Calculated properties

## S₄Ta [P4/mcc, no. 124]
HSEsol results
calculated E_gap: 0.00 eV

## Al₂Cu [P3̄m1, no. 164], +1.5% (112̄0) biaxial strain
WC results
calculated E_gap: 0.00 eV
lab value: unstrained Al2Cu (Al2Cu type, I4/mcm): band gap = 0 eV (a metal, no gap)

## GeSe₄Ti [P2/m, no. 10]
rVV10 results
calculated E_gap: 0.00 eV

## tantalum arsenide (TaAs) [I4₁md, no. 109], keeping the MoAs lattice
LDA (VWN) results
calculated E_gap: 0.00 eV